DFT results

tetragonal As2 O1 Pb4 (space group I4/mmm) by LDA => E_form -0.25 eV/atom
orthorhombic Cs3 H4 Na1 (space group Pmmm) by r²SCAN => E_form -0.19 eV/atom
InGaAs2 (space group P3m1) by r²SCAN (remark: doubtful: it includes the strain energy of another functional's geometry) => E_form -0.39 eV/atom
rhombohedral Li2 Rh4 Sc1 Ti1 (space group R-3m) by MS2 (remark: doubtful: it includes the strain energy of another functional's geometry) => E_form -0.55 eV/atom